{"compound": "BH2OC(CF3)(CHC(CF3)(O))(ads) → BHOC(CF3)(CHC(CF3)(O))(ads) + H(ads) on Ru(0001)", "method": "RPBE//rev-vdW-DF2", "remark": "a lower, chelated state may have been missed; DFT didn't follow the whole path", "activation energy (Ea) relative to the adsorbed reactant state [eV]": 0.09}
{"compound": "beta-gallium oxide", "space_group": "C2/m, #12", "system": "Li dopant on a Ga site complexed with a Si dopant on a Ga site, charge 0, spin 1/2, on the Ga site with 4 O at a mean 1.84 Å and the Ga site with 4 O at a mean 1.84 Å, about C1 symmetry, nucleus: Ga with 6 O at 1.93 to 2.08 Å, 2.01 Å from the atom with the most spin", "method": "PBEsol on HSE06 geometries", "remark": "the isotropic part lacks core polarization", "⁶⁹Ga isotropic hyperfine coupling [MHz]": -55.4, "Ga-69 dipolar hyperfine constant A_dip (A∥ = A_iso + 2A_dip) [MHz]": -0.54}
{"compound": "reaction Ru(C6H6)(chd)* → Ru(chd)* + C6H6* on Al-terminated RuAl(100) precovered with 16.1 H per nm²", "system": "1.61 nm² cell, chd: 1,3-cyclohexadiene", "method": "optB88-vdW//rev-vdW-DF2", "remark": "the same calculation in rev-vdW-DF2 missed its lab check on clean surfaces' barriers; DFT didn't follow the whole path; it binds differently on the clean surface; the clean surface's value is doubtful", "ETS(covered) − ETS(clean), both relative to the gas phase [eV]": -1.24}
{"compound": "CH2CH2CO* + O* → CHCH2CO* + OH* step on the (100) surface of Ir", "method": "rev-vdW-DF2", "C-H bond length in the transition state (breaking bond) [Å]": 1.39, "TS H···O distance (bond formation) [Å]": 1.23, "transition-state imaginary-mode wavenumber with immobile slab atoms, sign dropped [cm⁻¹]": 1419, "net Bader charge of the adsorbate at the transition state [e]": -1.05, "E_ZPE(TS) − E_ZPE(IS) [eV]": -0.20}
{"compound": "(101)-oriented alpha-cristobalite SiO2 with 4.9 Q3 Si-OH surface sites per nm²", "system": "band of the bend of OH bonded to Hf and Si (one mode per cell) at the reacting site before the step O-HfCl3* + tBuOH → O-HfCl2(OtBu)* + HCl (earlier: HfCl4 binds at O-H and loses Cl as HCl), in-plane cell area of 1.6 nm²", "method": "PBEsol", "remark": "not checked against measurements; rough, from few k-points", "infrared intensity per cell, sum of the two in-plane polarizations [km/mol]": 89}
{"compound": "SiHCl2 adsorbed on Co/Si-terminated CoSi(100) precovered with 1.3 iPr-amd per nm²", "system": "1.56 nm² cell, iPr-amd: N,N'-diisopropylacetamidinate", "method": "optB88-vdW//rev-vdW-DF2", "remark": "the same calculation in rev-vdW-DF2 missed its lab check on clean surfaces; the clean surface's cell may differ in width", "change in adsorption energy relative to the clean surface (positive = weaker binding) [eV]": -0.29}
{"compound": "H_i defect in amorphous In-Sn-Zn oxide, cation ratio In:Sn:Zn = 3:1:2", "system": "number of atoms: 145, sample index: 2, Fermi level: CBM, reference: ½H2", "method": "HSE06", "remark": "a learned potential made the glass; not checked against measurements; includes a lasting rearrangement of the glass", "minimum E_form over sites (q = -1, hydroxyl next to 2 trapped electrons) [eV]": 0.14}
{"compound": "amorphous Ga-Zn oxide (Ga:Zn = 1:2)", "system": "Ga atom (bonded to 4 O at 1.83 to 1.88 Å), defect-free, quenched sample 5", "method": "LAK on r2SCAN geometries", "remark": "such values missed their lab check; a learned potential made the glass", "quadrupole interaction constant C_Q of the ⁷¹Ga nucleus [MHz]": 15.4}
{"compound": "reaction Ni(CH2CHCH2)2* → Ni(CH2CHCH2)* + CH2CHCH2* on Ni-terminated δ-Ni2Si(100) (axes b < a < c) precovered with 2.9 CH2CHCH2 per nm²", "system": "in-plane cell area 1.05 nm²", "method": "optB88-vdW//rev-vdW-DF2", "remark": "the same calculation in rev-vdW-DF2 missed its lab check on clean surfaces' barriers; the saddle has no imaginary mode on a rigid slab", "activation energy (Ea) relative to the adsorbed reactant state [eV]": 0.92, "transition-state energy referenced to the vapor-phase reactant [eV]": 0.00, "ETS(covered) − ETS(clean), both relative to the gas phase [eV]": 2.58}
{"compound": "amorphous In-Ga oxide (In:Ga = 2:1)", "system": "In atom (bonded to 5 O at 2.00 to 2.43 Å), defect-free, quenched sample 7", "method": "LAK on r2SCAN geometries", "remark": "such values missed their lab check, which had only other elements; a learned potential made the glass", "quadrupole coupling constant C_Q of ¹¹⁵In [MHz]": -284}
{"compound": "Ta2N", "space_group": "P-31m", "system": "S migration by the interstitial mechanism, at rest S takes a site of N and pushes that atom out", "method": "PBEsol on rescaled r2SCAN geometries", "remark": "not checked against measurements; the lowest interstitial has a host atom off its site, which may take a high barrier to reach; in the undisturbed crystal it would dissolve less, bind to vacancies more strongly and perhaps move faster; reaching this path from the most stable site may cost more", "migration barrier for 3D diffusion without ZPE correction [eV]": 3.23, "migration energy Em for three-dimensional diffusion including r2SCAN ZPE [eV]": 3.21}
{"compound": "α-AlF3(01-12), six-coordinated site", "system": "reaction Al* + 3 F* + CH3CN(g) → Al vacancy + AlF3(CH3CN)(g) at a top Al atom (originally bonded to 6 F), surface area of 1.92 nm² per cell", "method": "ωB97M-V//r2SCAN+rVV10", "remark": "not checked against measurements", "total reaction energy per atom removed [eV]": 4.12}
{"compound": "the reaction cyclo[CH(SiH2)CHCHCHCH]* → (Cp)* + SiH2* on Si/Ti-terminated Ti5Si3(0001)", "method": "rev-vdW-DF2", "remark": "not checked against measurements; the program warned about an electronic state", "energy change of the surface reaction, each species adsorbed on its own [eV]": -1.04}
{"compound": "AlFI3* → AlFI2* + I* on the Al-terminated D0₂₃ ZrAl3(110) surface", "method": "harmonic transition-state theory on rev-vdW-DF2", "remark": "this method missed its lab check on barriers", "log10(kf/s⁻¹) at 200 °C": 8.6, "log10(kf/s⁻¹) at 300 °C": 9.3, "log10(kf/s⁻¹) at 400 °C": 9.8, "log10 of the reverse rate constant in s⁻¹ at 300 °C, per site at unit coverages": -1.6}
{"compound": "amorphous HfAl2O5", "system": "reaction Al-O + H2 → Al-H + H-O of one molecule with one Al-O bond, at one 1.82 Å bond picked as typical, with the attacked Al bonded to 5 O, and the leaving O to 3 Al at angles of 98° and 132° to the bond", "method": "r2SCAN+rVV10", "remark": "not checked against measurements; a learned potential made the glass; other bonds change too; the search is unsure in glasses with a metal", "pre-reaction complex (PRC) formation energy from the free gas molecule and the empty glass host [eV]": 1.14}
{"compound": "Ti(OiPr)4 adsorbed on Ge(100)-(2×1), with one Cl on each dimer atom", "system": "associative (non-dissociative) adsorption at 0.39 nm⁻²", "method": "r2SCAN+rVV10", "adsorbate charge state from Bader charge analysis (net charge, electron gain negative) [e]": 0.02, "change in vacuum level on adsorption [eV]": -0.32}